Computed values

- hydroxylated monoclinic HfO2(-111), with 2.3 terminal OH and 2.3 bridging OH per nm², O atom (bonded to C and Hf; one of 2 alike) of intact adsorbed Hf(OtBu)4, coverage 0.57 per nm²: r2SCAN+rVV10 bond length O-C 1.42 Å, bond length O-Hf 1.93 Å, height above the adsorbate-free surface's top heavy atom 1.9 Å